First-principles data

According to r2SCAN+rVV10, CoCp(CO)2 adsorbed on hydroxylated monoclinic HfO2(-111), with 2.3 terminal OH and 2.3 bridging OH per nm² (adsorbed as the whole molecule, 0.76 per square nanometre) (remark: a bond of the surface opens) has a deformation energy of the surface of 2.68 eV, a deformation energy of the adsorbate of 1.85 eV, an interaction energy of the deformed adsorbate and surface of -5.63 eV and a nonlocal dispersion term of the adsorption energy of -0.66 eV.
At the r2SCAN with HSE06 band edges level, antimony incorporated on the boron sublattice (SbB) in c-boron arsenide (Δμi = 0 for all elements, relative to the elemental phases) (remark: not converged with the cell's size; an unsure finite-size correction; not checked against measurements) shows a formation energy with Fermi level in mid gap of 5.50 eV and a most stable charge with Fermi level in mid gap of 2 e.
At the DFT (r2SCAN) level, magnesium- and zirconium-codoped wurtzite AlN, with 8.33% and 8.33% of cation sites occupied, respectively ((0001) monodomain film, in-plane biaxial strain 0%, a single quasi-random Al₄₀Mg₄Zr₄N₄₈ configuration) (remark: not checked against measurements) shows a piezoelectric constant e33 of 1.86 C/m², a piezoelectric constant e31 of -0.64 C/m², a piezoelectric constant e15 of -0.31 C/m² and a piezoelectric constant e31,f of a clamped film of -1.34 C/m².
According to PBEsol on r2SCAN geometries, shear displacement of 1/2[11̄0] across the (110) slip plane in BeSe (beryllium selenide) (F4̄3m) (remark: not checked against measurements) has a unstable stacking fault energy (relaxed only along the normal) of 1654 mJ/m².